LDA run on Pb8Se5S3, sheet (remark: doubtful: the cell and its end members may not have kept one structure) finished: enthalpy of mixing from the two-dimensional end members PbSe and PbS of the same structure type = 0.114 meV per atom
MACE-MPA-0 (machine-learned potential) run on Pb8SeS7, sheet (remark: doubtful: the cell and its end members may not have kept one structure) finished: enthalpy of mixing from the two-dimensional end members PbSe and PbS of the same structure type = 0.688 meV per atom